Calculated properties

We ran M11-L on Ag substituting for Cu (site 1 of 2) in Hf2Cu3Ga (space group Fmmm) (16.7% Ag) and found that its density of states within about 0.4 eV of the Fermi level is 0.626 states/eV per atom.